First-principles data

Within DD-r2SCAN, S on Si's site next to interstitial Ni in diamond cubic Si (Fd-3m) (in its lowest form at each charge) is found to have a relaxation volume in charge state 0 of 3.1 Å^3, a (dE_f/dε_∥)_min over orientations, (001) biaxial strain, tension positive, q = 0 of -131 meV/%, a (dE_f/dε_∥)_max over orientations, (001) biaxial strain, tension positive, q = 0 of 29 meV/%, a minimum ∂E_form/∂ε over orientations, uniaxial tension along [110] with lateral relaxation, charge state 0 of -161 meV/% and a maximum ∂E_form/∂ε over orientations, uniaxial tension along [110] with lateral relaxation, charge state 0 of 38 meV/%.
The Sn-Lu pair (Sn_Hf–Lu_Hf) in baddeleyite-type hafnia (lowest formation energy configuration for each q) was studied in HSEsol (remark: not checked against measurements), where its relaxation volume in charge state 0 equals 6.9 Å^3.
Within DFT (r2SCAN), the Ca-C pair (Ca_Al–C_Al) in α-aluminum oxide (R-3c, No. 167) (lowest formation energy configuration for each q) (remark: not checked against measurements) is found to have an Ω_rel for q = -2 with E_F at the valence-band maximum of 16.7 Å^3, a relaxation volume at charge -2, Fermi level at the bottom of the conduction band of 0.8 Å^3, a strain derivative of the defect formation energy, dE_f/dε, for biaxial tension in the (001) plane, q = -2, E_F at the VBM of -698 meV/%, a rate of change of the formation energy with uniaxial-stress tensile strain along [100], q = -2, Fermi energy at the valence band edge, lowest value over orientations of -347 meV/% and a strain coefficient of the formation energy (tension positive) for uniaxial loading along [100] with free lateral relaxation, most positive over orientations, charge -2, Fermi level at E_V of -173 meV/%.
Within DFT-PBEsol, an interstitial Ga atom (Ga_i) in cubic aluminum arsenide (minimum-energy geometry along the jump path) (remark: not checked against measurements) is found to have an Ω_rel for q = +1 with E_F at the valence-band maximum of 14.7 Å^3 and a relaxation volume at charge +1, Fermi level at the bottom of the conduction band of 11.0 Å^3.
Cr at the Zn position (Cr_Zn) in zinc-blende ZnS (lowest formation energy configuration for each q) was studied in DFT (r2SCAN) (remark: not checked against measurements), where its Ω_rel for q = +1 with E_F at the valence-band maximum equals 3.7 Å^3, its relaxation volume at charge +1, Fermi level at the bottom of the conduction band equals 13.1 Å^3, its (dE_f/dε_∥)_min over orientations, (001) biaxial strain, tension positive, q = +1, E_F = E_VBM equals -43 meV/%, its maximum dE_f/dε over defect orientations for biaxial tensile strain in the (001) plane, q = +1, E_F at the VBM equals -1 meV/%, its rate of change of the formation energy with uniaxial-stress tensile strain along [110], q = +1, Fermi energy at the valence band edge, lowest value over orientations equals -44 meV/% and its strain coefficient of the formation energy (tension positive) for uniaxial loading along [110] with free lateral relaxation, most positive over orientations, charge +1, Fermi level at E_V equals 0 meV/%.
Within hybrid DFT (HSE06), Al on Si's site next to interstitial H in Si2N2O (Cmc21) (in its lowest form at each charge) (remark: not checked against measurements) is found to have an Ω_rel for q = +1 with E_F at the valence-band maximum of 2.6 Å^3 and a relaxation volume at charge +1, Fermi level at the bottom of the conduction band of 11.9 Å^3.
An interstitial Ru atom (Ru_i) in zinc-blende gallium(III) phosphide (F-43m, No. 216) (minimum-energy geometry along the jump path) was studied in DFT (r2SCAN) (remark: not checked against measurements), where its relaxation volume in charge state 0 equals 8.8 Å^3.
Within DD-r2SCAN, the Y-Mg pair (Y_Zr–Mg_Zr) in monoclinic zirconium dioxide (P2_1/c, No. 14) (lowest formation energy configuration for each q) (remark: not checked against measurements) is found to have a relaxation volume in charge state 0 of 7.4 Å^3.
The vacancy-Si pair (V_Ga–Si_Ga) in cubic gallium(III) arsenide (lowest formation energy configuration for each q) was studied in hybrid DFT (HSE06), where its Ω_rel for q = -2 with E_F at the valence-band maximum equals -19.2 Å^3, its relaxation volume at charge -2, Fermi level at the bottom of the conduction band equals -56.7 Å^3, its (dE_f/dε_∥)_min over orientations, (001) biaxial strain, tension positive, q = -2, E_F = E_VBM equals 87 meV/%, its maximum dE_f/dε over defect orientations for biaxial tensile strain in the (001) plane, q = -2, E_F at the VBM equals 105 meV/%, its rate of change of the formation energy with uniaxial-stress tensile strain along [110], q = -2, Fermi energy at the valence band edge, lowest value over orientations equals 36 meV/% and its strain coefficient of the formation energy (tension positive) for uniaxial loading along [110] with free lateral relaxation, most positive over orientations, charge -2, Fermi level at E_V equals 53 meV/%.
The N-Hf pair (N_i–Hf_Al) in wurtzite aluminum nitride (lowest formation energy configuration for each q) was studied in DFT (r2SCAN) (remark: not checked against measurements), where its Ω_rel for q = +1 with E_F at the valence-band maximum equals 17.8 Å^3, its relaxation volume at charge +1, Fermi level at the bottom of the conduction band equals 24.5 Å^3, its strain derivative of the defect formation energy, dE_f/dε, for biaxial tension in the (001) plane, q = +1, E_F at the VBM equals -373 meV/%, its rate of change of the formation energy with uniaxial-stress tensile strain along [100], q = +1, Fermi energy at the valence band edge, lowest value over orientations equals -173 meV/% and its strain coefficient of the formation energy (tension positive) for uniaxial loading along [100] with free lateral relaxation, most positive over orientations, charge +1, Fermi level at E_V equals -68 meV/%.
The F-Al pair (F_O–Al_Sc) in cubic scandia (lowest formation energy configuration for each q) was studied in DD-r2SCAN (remark: not checked against measurements), where its Ω_rel for q = +1 with E_F at the valence-band maximum equals -6.9 Å^3, its relaxation volume at charge +1, Fermi level at the bottom of the conduction band equals -5.6 Å^3, its (dE_f/dε_∥)_min over orientations, (001) biaxial strain, tension positive, q = +1, E_F = E_VBM equals 67 meV/%, its maximum dE_f/dε over defect orientations for biaxial tensile strain in the (001) plane, q = +1, E_F at the VBM equals 107 meV/%, its rate of change of the formation energy with uniaxial-stress tensile strain along [110], q = +1, Fermi energy at the valence band edge, lowest value over orientations equals 12 meV/% and its strain coefficient of the formation energy (tension positive) for uniaxial loading along [110] with free lateral relaxation, most positive over orientations, charge +1, Fermi level at E_V equals 66 meV/%.
Within DFT (r2SCAN), phosphorus trapped by the zirconium vacancy in zirconium disilicide (ZrSi2) (Cmcm, No. 63) (P surrounded by 2 Si and 5 Zr, one Si atom transferred from the Si to the Zr sublattice) (remark: rough, from a coarse k-mesh) is found to have a V_rel of -0.7 Å^3.